{"formula": "(110)-oriented SrPtAs surface", "sg": "I4_1md, no. 109", "case": "film 13.6 angstroms in thickness", "xc": "TM", "electron work function [eV]": 3.52}
{"formula": "(110)-oriented ordered Sn0.25Ge0.75 surface", "sg": "Pmm2, no. 25", "case": "H-passivated thin film, t = 3.5 Å", "xc": "r²SCAN", "film thickness t between the outermost non-hydrogen atom centers [Å]": 2.196, "smallest separation between two non-hydrogen atoms [Å]": 2.421}